Formula; Case; Functional; Remark; Result
polar orthorhombic (Pca21) ZrO2 with Ce on 12.5% of the cation sites, with the dopants filling adjacent cation planes in turn, normal to the polar phase's a axis; stress-free, Zr28Ce4O64 cell; r²SCAN+rVV10; not checked against measurements; calculated band-gap energy (counting any defect levels) 2.28 eV
brookite cell of 8 TiO2 units with silicon on 4 of its titanium sites; SG P1, 1 SQS cell, unstressed; HSE06 on r²SCAN+rVV10 geometries; "not checked against measurements; the brookite cell's phonons weren't tested"; calculated band-gap energy 4.19 eV
o-ZrO2 (Pca2₁, polar); (111) film, +2% biaxial strain, homogeneous switching with exchange of the polar and spacer layers; HSE06 on r²SCAN+rVV10 geometries; another path to the same state is lower; calculated band-gap energy (at the transition state) 6.03 eV
R-stacked bilayer of trigonal prismatic WS2 with the top-layer anions directly above the bottom-layer metal atoms; stacking notation starts at the bottom, capitals mark anions; r²SCAN+rVV10; not checked against measurements; calculated band-gap energy 1.51 eV